Simulation summary

At the r²SCAN level, an O atom (bonded to 2 Ga and 1 Zn; 2.71 Å from the defect) at interstitial H (charge +1; as a hydroxyl; nearest metals Zn at 2.3 Å, Zn at 2.6 Å, Zn at 2.6 Å, Zn at 2.7 Å and Ga at 2.8 Å) in am-InGaZnO4 (remark: not checked against measurements; a learned potential made the glass; without the cell's charged background, about 0.2 eV higher per unit of positive charge; with the core hole its sign may differ) shows an O 1s BE shift (initial state only) vs. mean O BE of the defect-free film of 0.21 eV and a change in the atom's initial-state O 1s binding energy on introducing the defect of -0.16 eV.